Q: What does DFT (r2SCAN) give for Pb incorporated on the Al sublattice in aluminum nitride (defect charge of -1)?
A: The on-site spring constant k_min of lead in the most compliant direction is 15.8 eV/Å², the middle eigenvalue of the on-site force-constant matrix of Pb is 15.8 eV/Å² and the on-site force constant of Pb along the stiffest direction is 16.0 eV/Å².